DFT results

amorphous InGaZnO4 of low density (5.24 g/cm³), O atom (bonded to 1 In, 1 Ga and 2 Zn at 1.88 to 2.29 Å), defect-free, quenched sample 8
functional: r²SCAN
remark: such values missed their lab check; a learned potential made the glass; the sign means little, as η is near 1
¹⁷O NMR quadrupolar coupling parameter C_Q: -1.75 MHz
electric field gradient asymmetry parameter: 0.90